Simulation summary

| compound | space group | system | method | result |
|---|---|---|---|---|
| Hf₂Ir₂Co₂InGa | P-4m2 | Tl_In, substitution level 1/4 | r²SCAN | lattice constant a 4.444 Å; lattice constant c 6.326 Å; mean distance from the doped site to its 8 nearest neighbours 2.789 Å; change in volume per atom 0.353 % |
| Al4Nb3C6 | R-3m | - | r²SCAN | lattice constant a 3.258 Å; lattice constant c 47.81 Å |